We ran HSEsol on the monoclinic Ba2Zr3O8(110) surface [No. 12] (5.7 Å thick layer) and found that its calculated band gap is 4.8 eV.